Within r2SCAN+rVV10, trichloro(cyclopentadienyl)hafnium adsorbed on a full inhibitor layer of acetic acid (bound by AcOH + OH* → C2H3O2* + H2O; 3.4 per nm²), less one molecule per cell, on amorphous SiO2 with 4.1 OH per nm² (1.45 nm² cell) (remark: one patch of a glass that a learned potential made; the slab has a lower form) is found to have a shortest distance from the molecule's Cl to the surface's H of 2.30 Å, a shortest distance from the molecule's Hf to an inhibitor's O of 2.23 Å, a height of the precursor's Hf above the undisturbed layer's top heavy atom of 0.6 Å and a net Bader charge of the adsorbed molecule of -0.02 e.